Q: What does binary-encounter-Bethe (BEB) theory on Hartree-Fock orbitals with an ωB97M-V threshold give for gaseous NiCl2(py) (name: dichloro(pyridine)nickel) (remark: not checked against measurements; Hartree-Fock's electronic state may differ from DFT's)?
A: The maximum total electron-impact ionization cross section is 19.9 Å² and the electron energy at the peak of the ionisation cross section is 78 eV.

Task: estimate the PBE0-D3(BJ)//ωB97X-D3(BJ) result for the gas-phase protolysis PtCl2(CO)2 + CH3CH(CH3)OH → Pt(CH3CH(CH3)O)Cl(CO)2 + HCl (remark: the same calculation in ωB97M-V missed its lab check on transition metals' reaction enthalpies).
Answer: enthalpy change of the reaction at 298 K 75.3 kJ/mol

Task: estimate the PBEsol on r2SCAN geometries result for vacancy-assisted Cu migration in TaB2 (P6/mmm, hexagonal) (on Ta's site, paired with a vacancy of Ta) (remark: the same calculation in r2SCAN missed its lab check).
Answer: Q at fixed vacancy concentration 5.39 eV

Q: What does PBE0-D3(BJ)//ωB97X-D3(BJ) give for the gas-phase dissociation GeF2(NH2)2 → GeF2(NH2) + NH2 (remark: not checked against measurements)?
A: The ΔE_diss(0 K) is 3.67 eV.

Task: estimate the LC-ωPBE result for a Si dangling bond (backed by three Si, a centre of the Pb family) near the interface of SiO2/Si0.75Ge0.25(110) interface with the Si0.75Ge0.25 strained to Si (0.9 Å into the Si0.75Ge0.25 from interface 1, total charge 0, reaction: Si• + HF → Si-F + H) (remark: one path at one site in one model; the released atom ends up bonded, not free; not checked against measurements).
Answer: initial-state energy on the reaction path, measured from the bare neutral dangling bond and isolated HF 0.14 eV, transition-state energy, E_TS, with the bare neutral dangling bond and HF in the gas phase as the energy zero 1.36 eV, ΔE_FS vs. DB⁰ + HF(g) 0.10 eV and ΔE(∞), reactants and products each at infinite separation 0.18 eV

Q: What does r2SCAN+rVV10 give for a free-standing (101) film of 6 cation layers cut from tetragonal (P42/nmc) HfO2 (indexed on a 3.6 × 3.6 × 5.2 Å cell, 1×2 cell, bare) (remark: not checked against measurements)?
A: The bulk energy of the parent phase with respect to monoclinic P21/c bulk is 127.8 meV per cation.

Task: estimate the r2SCAN + Boltzmann transport with a constant relaxation time result for Pt8Ti (I4/mmm, tetragonal) (r2SCAN structure) (remark: this method missed its lab check on Hall coefficients for a constant mean free path; the mean Hall coefficient's sign depends on the scattering that is assumed).
Answer: ordinary R_H (B ∥ a, B → 0, 295 K) -1.17 ×10⁻¹⁰ m³/C, 295 K low-field ordinary Hall coefficient (B along c, electrons negative, holes positive) -1.10 ×10⁻¹⁰ m³/C and ordinary ⟨R_H⟩ (295 K, B → 0, orientation average) -1.15 ×10⁻¹⁰ m³/C

Task: estimate the PBE0-D3(BJ) result for the gas-phase reaction Mg(OiPr)2 + NH3 → Mg(NH2)(OiPr) + iPrOH.
Answer: modulus of the imaginary harmonic frequency of the transition structure 378 cm⁻¹, interatomic distance between nitrogen and hydrogen in the transition state, for the bond that breaks 1.498 Å, interatomic distance between magnesium and oxygen in the transition state, for the bond that breaks 1.975 Å, r‡(O···H), forming 1.090 Å and r‡(Mg···N), forming 2.012 Å

Task: estimate the RPBE on r2SCAN+rVV10 geometries result for Fe single atom on a free-standing 1H-MoSe2 monolayer with a single O-for-Se substitution in the top Se layer (remark: not checked against measurements; assumes that the spin changes freely).
Answer: energy barrier for penetration through the sheet from above, measured from the landing site 1.15 eV and bottom-to-top penetration barrier (E_b) from the as-landed adsorbed state 1.23 eV

Q: What does transition-state theory on r2SCAN+rVV10 give for the reaction Hf(NMe2)4 → C8H23HfN4* + H* (by C-H scission; Hf(NMe2)4 = tetrakis(dimethylamido)hafnium) at a full inhibitor layer of bis(dimethylamino)dimethylsilane (bound by SiMe2(NMe2)2 → SiC6H17N2* + ½ H2; 1.9 per nm²) on clean Ru(0001) (1.57 nm² cell, gas at 10 Pa) (remark: not checked against measurements; the inhibitors move aside, over an unknown barrier; with estimated vibrations)?
A: The Arrhenius activation energy for reaction from the adsorbed state (250 °C) is 0.96 eV, the log10 of the first-order pre-exponential factor for reaction of the adsorbed species in s⁻¹ at 250 °C is 8.6, the log10 of the first-order rate constant for reaction of the adsorbed species, in s⁻¹, at 250 °C is -0.7, the decadic logarithm of the reverse reaction rate constant, k in s⁻¹, at 250 °C is 6.9 and the log10 of the reaction probability at 250 °C is -13.7.

Task: estimate the r2SCAN + Boltzmann transport result for Ru/Mo(110) (bcc) with one Ru adatom per cell (112 Å² surface cell) (remark: this method missed its lab check).
Answer: diffusivity of surface scattering, 1 - p (0 if perfectly specular) 0.405, surface-scattering contribution to the resistivity–thickness product per surface, thick-film limit, averaged over current directions 4.27 μΩ cm nm, Δρ·d per surface, thick-film limit, I ∥ [001] 5.05 μΩ cm nm, Δρ·d per surface, thick-film limit, I ∥ [1-10] 3.49 μΩ cm nm, diffuse-scattering cross-section of a single defect 33.6 Å² and Δ(ρt) relative to the clean surface, per defect per nm² 3.54 μΩ cm nm

Q: What does rev-vdW-DF2 give for an ordered monolayer of the sulfonic acid C6H6O3S (R-SO3H → RSO3* + ½ H2, R = phenyl) on clean Cu(111) (4.55 molecules per nm², 2 per cell) (remark: this kind of calculation missed its lab check; such tilts were far too large)?
A: The average chain tilt angle with respect to the surface normal is 2.5 °.

Q: What does rev-vdW-DF2 give for the reaction MoO2I* → MoO2* + I* on Si-terminated hexagonal MoSi2(10-11) (remark: this method missed its lab check; the barrier may be too low, as DFT didn't follow the whole path)?
A: The E_a from the adsorbed reactant is 0.75 eV.

Task: estimate the r²SCAN result for H interstitial in amorphous Ga-Zn-O (Ga:Zn = 2:1) (168-atom sample no. 1, Fermi level at the conduction band minimum, against ½H2) (remark: a learned potential made the glass; not checked against measurements).
Answer: formation energy at the most stable site in charge state +1 -0.41 eV and formation energy at the energetically preferred site for net charge -1, taking only the hydride form for the -1 state 0.21 eV

Q: What does GGA-PBEsol give for zinc blende Al0.83Sc0.17N with Lu on 2.08% of the cation sites (stress-free, one quasi-random Al39Sc8LuN48 cell) (remark: not checked against measurements)?
A: The unit-cell edge length a is 4.470 Å.

Task: estimate the LAK on r2SCAN geometries result for an H atom (neighbours In at 1.83 Å (which has 3 O), In at 2.02 Å (5 O); nearest O at 2.70 and 2.71 Å) at an O vacancy holding one H (charge -1; as H on metal; the missing O was bonded to 2 In and 2 Zn; nearest metals In at 2.1 Å, Zn at 2.2 Å, Zn at 2.3 Å, In at 2.4 Å and In at 2.8 Å) in amorphous oxide with a metal composition of In:Ga:Zn = 4:2:3 (remark: such values missed their lab check, which had only other elements; a learned potential made the glass; it may ionize in a larger cell; metals trap two of the electrons, and in HSE06 such forms are almost never as stable as charge +1).
Answer: ²H quadrupole coupling C_Q (eQV_zz/h) 0.050 MHz and quadrupolar asymmetry 0.54

Task: estimate the HSE06 ΔSCF on r2SCAN+rVV10 geometries result for a surface Ga atom (bonded to 3 O, and to C of the adsorbate; 2.0 Å below the adsorbate-free surface's top heavy atom) beside reacted AlEt3 (split into C4H10Al (on O) and C2H5 (on Ga)) on amorphous InGaZnO4 with 6.9 OH groups/nm² (coverage 0.86 per nm²) (remark: its lab check passed, but had no case like this; one small patch, and a learned potential made the glass; the surface is metastable, as it has a lower form; other products may be lower).
Answer: ΔBE(Ga 2p3/2) vs. the substrate peak -0.15 eV

Task: estimate the PBEsol ΔSCF on r2SCAN+rVV10 geometries result for a Cl atom (bonded to Ti; one of 4 alike) of gaseous titanium tetrachloride (TiCl4) (isolated molecule).
Answer: Cl 2p3/2 photoelectron peak position on a vacuum-referenced binding-energy scale calibrated with one experimental line 206.03 eV and Cl 2p3/2 binding energy shift relative to Cl bonded to H in gas-phase HCl -1.36 eV

Task: estimate the HSE result for the complex formed by a substitutional Te dopant and a substitutional Au dopant in diamond cubic Si (net spin 2 μB at charge +1 and 1 μB at charge 0) (remark: the spin is unsure).
Answer: (+/0) charge transition level above the VBM 0.46 eV and (+/0) charge transition level below the CBM 0.68 eV

Q: What does r2SCAN-D4/SMD//B3LYP-D4 with no outer waters give for the aqueous conversion of [Ce(C2H3O2)2(H2O)6]⁺ (capped square antiprismatic, doublet, ligand bound by 3 carboxyl O) to [Ce(C2H3O2)2(H2O)6]⁺ (bicapped square antiprismatic, doublet, ligand bound by 4 carboxyl O) (ligand, in any protonation state: acetate) (remark: not checked against measurements; Ce's f orbital was held fixed, which can move it by several kJ/mol)?
A: The ΔG° at 25 °C is 7.4 kJ/mol.

Q: What does transition-state theory on optB88-vdW//r2SCAN+rVV10 (no better than guessing on published processes) give for the initial uptake of methoxo(methyl)bis(methylcyclopentadienyl)hafnium after the inhibitor (dimethylamino)trimethylsilane (100 Pa; a full layer wherever it stays) on clean (111) surface of copper in comparison with amorphous SiO2 bearing 4.1 OH per square nanometer (precursor at 10 Pa) (remark: r2SCAN+rVV10 missed its lab check on sticking probabilities; first steps on ideal surfaces, not a film's selectivity; one patch of a glass that a learned potential made; the limits are for a further step that takes 1 s or no time; the reference surface relaxed to a lower form; the slab has a lower form; this approach missed its lab check on selectivity; uptake on Cu(111) may be too high; uptake on SiO2 is rough)?
A: The lower bound on the orders of magnitude by which uptake is faster on Cu(111) than on SiO2 at 150 °C is 25.7, the lower bound on the orders of magnitude by which uptake is faster on Cu(111) than on SiO2 at 250 °C is 21.0, the upper end of the range of log10(rate on Cu(111) / rate on SiO2) for uptake at 150 °C is 33.8 and the upper end of the range of log10(rate on Cu(111) / rate on SiO2) for uptake at 250 °C is 27.6.

Q: What does HSE06 on r2SCAN geometries give for an O atom (bonded to 1 Ga and 3 Zn; 3.94 Å from the defect) at interstitial H (charge -1; as a hydroxyl; nearest metals Zn at 2.4 Å, Zn at 2.4 Å, Zn at 2.6 Å, Zn at 2.7 Å and In at 2.7 Å) in amorphous In-Ga-Zn oxide (In:Ga:Zn = 1:3:6) (remark: such values missed their lab check; a learned potential made the glass; it may ionize in a larger cell; metals trap two of the electrons, and in HSE06 such forms are almost never as stable as charge +1)?
A: The electric quadrupole coupling constant C_Q of the O-17 nucleus is 3.08 MHz.

Task: estimate the GGA-PBEsol result for the B step edge (close-packed, triangular microfacet) on the (111) face of Rh (Fm-3m, cubic) (unreconstructed, one layer high, from the vicinal (221) surface with terraces 7.7 Å wide) (remark: such dipoles came out smaller than the few measured ones).
Answer: dipole moment per step-edge period μ_step (positive for a work function decrease) 0.196 D

Q: What does optB88-vdW//rev-vdW-DF2 give for the reaction 2 Ru(s) + B2H6(g) → 2 RuB(s) + 3 H2(g) (remark: not checked against measurements)?
A: The E_elec(products) − E_elec(reactants) is -1.14 eV, the free energy of reaction, ΔG_r, at 200 °C and a partial pressure of 1 bar for each gas is -2.46 eV, the free energy of reaction, ΔG_r, at 300 °C and a partial pressure of 1 bar for each gas is -2.66 eV and the free energy of reaction, ΔG_r, at 400 °C and a partial pressure of 1 bar for each gas is -2.87 eV.